Calculations on CF3COOH adsorbed on bare Cu2O(111) (coverage 0.81 per nm², intact) with r2SCAN+rVV10 (remark: at best metastable, as a reacted form is lower in r2SCAN+rVV10) yield a net Bader charge of the adsorbate of -0.05 e and an adsorption-induced vacuum level shift of -0.57 eV.
With transition-state theory on rev-vdW-DF2//r2SCAN+rVV10, we obtain for bis(ethylbenzene)molybdenum adsorbed on a full inhibitor layer of butanethiol (bound by BuSH → C4H9S* + ½ H2; 5.6 per nm²), less one molecule per cell, on clean TiN(100) surface (1.78 nm² of surface per supercell) (remark: not checked against measurements; a structure isn't fully relaxed; its electronic state is in doubt; the reference layer relaxed to a lower form; with estimated vibrations) a log10 of the molecular desorption rate constant in s⁻¹ at 150 °C of 12.1.
Calculations on the surface reaction Ru(acac)2(ads) + H(ads) → Ru(acac)(ads) + Hacac(ads) on Ru(10-15) (Hacac: acetylacetone (enol), acac: acetylacetonate) with RPBE//rev-vdW-DF2 (remark: this method puts whole depositions too far uphill) yield a reaction energy for separately adsorbed reactants and products of -0.07 eV.
With transition-state theory on rev-vdW-DF2//r2SCAN+rVV10, we obtain for tetraisopropoxohafnium adsorbed on a full inhibitor layer of acetic acid (bound by AcOH + OH* → C2H3O2* + H2O; 3.4 per nm²) on amorphous SiO2 surface with an OH density of 4.1 nm⁻² (1.45 nm² of surface per supercell) (remark: not checked against measurements; one patch of a glass that a learned potential made; the slab has a lower form; with estimated vibrations) an Arrhenius Ea for molecular desorption at 250 °C of 1.26 eV, a log10 of the molecular desorption rate constant in s⁻¹ at 150 °C of 8.1, a log10 of the molecular desorption rate constant in s⁻¹ at 250 °C of 11.0 and a log10 of the molecular desorption rate constant in s⁻¹ at 350 °C of 12.9.